amorphous SiO2 with 4.1 OH/nm², reaction O-H* + RuCpEt(CO)2 → O-RuEt(CO)2* + CpH (RuCpEt(CO)2 = dicarbonyl(cyclopentadienyl)(ethyl)ruthenium) at a full inhibitor layer of acetic acid (bound by AcOH + OH* → C2H3O2* + H2O; 3.4 per nm²), less one molecule per cell,, supercell area 1.45 nm², p_gas = 10 Pa by transition-state theory on ωB97M-V//r2SCAN+rVV10 (remark: not checked against measurements; one patch of a glass that a learned potential made; the slab has a lower form; with estimated vibrations) => log10 of the net rate per site in s⁻¹, ignoring competing reactions (150 °C) -14.6, log10 of the net rate per site in s⁻¹, ignoring competing reactions (250 °C) -12.2, log10 of the net rate per site in s⁻¹, ignoring competing reactions (350 °C) -10.5
bare Mo(110) surface, reaction MoCl5 → MoCl4* + Cl* at a full inhibitor layer of octylphosphonic acid (bound by OctPO3H2 → PC8H18O3* + ½ H2; 5.9 per nm²), supercell area of 1.54 nm² by optB88-vdW//r2SCAN+rVV10 (remark: not checked against measurements; from a constrained structure, not a true saddle; the adsorbed precursor is ionized, so this holds only at about one per cell) => activation barrier (from the adsorbed state) 8.65 eV
bare Cu(111) surface, reaction HfCl4 → HfCl3* + Cl* at a full inhibitor layer of isopropanol (bound by iPrOH → C3H7O* + ½ H2; 3.4 per nm²), supercell area of 1.48 nm² by r2SCAN+rVV10 (remark: includes a rearrangement of the surface; the inhibitors move aside, over an unknown barrier) => reacting Hf-Cl distance at the transition state 3.34 Å, reacting Hf-Cu distance at the transition state 3.15 Å, reacting Cl-Cu distance at the transition state 2.47 Å
bare W(110) surface, reaction C2H5S* + H2O → C2H6S + OH* at a full inhibitor layer of diethyl sulfide (bound by Et2S → C2H5S* + C2H5*; 2.7 per nm²), supercell area 1.48 nm², p_gas = 10 Pa by transition-state theory on rev-vdW-DF2//r2SCAN+rVV10 (remark: r2SCAN+rVV10 missed its lab check on layers' densities and losses; the reference surface relaxed to a lower form) => Arrhenius activation energy of the reaction from the adsorbed state (250 °C) 0.53 eV, log10 of the rate constant of the reaction from the adsorbed state in s⁻¹ (250 °C) 5.5, log10 of the reverse rate constant in s⁻¹ (250 °C) 11.3, Arrhenius activation energy of desorption of the gaseous product (250 °C) 1.43 eV, log10 of the rate constant of desorption of the gaseous product in s⁻¹ (250 °C) 4.6, log10 of the reaction probability per collision (250 °C) -14.5
TiN (100), bare, reaction [C6H5O3P]H* + MoCl5 → [C6H5O3P]MoCl4* + HCl at a full inhibitor layer of phenylphosphonic acid (bound by PhPO3H2 → PC6H6O3* + ½ H2; 4.5 per nm²), less one molecule per cell,, supercell area of 1.78 nm² by optB88-vdW//r2SCAN+rVV10 (remark: not checked against measurements; an unconfirmed saddle) => transition-state energy (relative to the separated reactants) 0.23 eV
clean amorphous Al2O3, tetrakis(tert-butoxo)hafnium adsorbed, supercell area of 1.11 nm² by r2SCAN+rVV10 (remark: crowded by its periodic images; one patch of a glass that a learned potential made) => molecular adsorption energy (negative if bound) -3.88 eV
amorphous WO3 with 4.1 × 10¹⁴ OH/cm² (model of W native oxide), reaction O-H* + Ru(PhEt)(Et-chd) → O-Ru(Et-chd)(PhEt·H)* (Ru(PhEt)(Et-chd) = (1-ethyl-1,4-cyclohexadiene)(ethylbenzene)ruthenium), supercell area 1.46 nm², p_gas = 10 Pa by transition-state theory on HSE06-D3(BJ)//r2SCAN+rVV10 (remark: r2SCAN+rVV10 missed its lab check on sticking probabilities; a lower path may exist; an electron probably moves on adsorption; crowded by its periodic images; its electronic state is in doubt; one patch of a glass that a learned potential made; the adsorbed molecule is an ion; with estimated vibrations) => log10 of the rate constant of the reaction from the adsorbed state in s⁻¹ (250 °C) 7.1
bare cubic-phase TaN(100) with a distortion, reaction MoO2(acac)2 → C10H13MoO6* + H* (by C-H scission, with the H going to the surface's N; MoO2(acac)2 = bis(acetylacetonato)dioxomolybdenum), supercell area 1.54 nm², p_gas = 10 Pa by transition-state theory on optB88-vdW//r2SCAN+rVV10 (remark: r2SCAN+rVV10 missed its lab check on sticking probabilities; a structure isn't fully relaxed; crowded by its periodic images; its electronic state is in doubt; other bonds change too; the adsorbed molecule has a nearly broken bond; the ideal slab's distortion is peculiar to this cell; with estimated vibrations) => log10 of the rate constant of the reaction from the adsorbed state in s⁻¹ (250 °C) 3.0